Sn_Ga (site 1 of 2) in AgAuGa2Se4 (#82) (1 in 10) was studied in r2SCAN+rVV10, where its ΔE_sub equals 1.5 eV.
Within r2SCAN meta-GGA, Sr2CuCrO3S (100) (#129) (3.9 Å film) is found to have a calculated band gap of 0.4 eV.
Within rVV10, a sheet of CrSeBr (P3m1) (2 layers) is found to have a maximum spin magnetic moment on a single atom of 3.020 μB, a magnetocrystalline anisotropy K per atom (K > 0 for an easy axis) of -0.015 meV/atom, a magnetocrystalline anisotropy energy per unit film area (positive for an easy axis) of -0.121 mJ/m² and an orbital magnetic moment μ_L of the most magnetic species of 0.003 μB.
Within DFT-LDA, Va_Al⁰ in LiAlSe2 (#122) (32-atom cell) is found to have a total magnetization of the cell of 0.998 μB and a maximum spin magnetic moment on a single atom of 0.350 μB.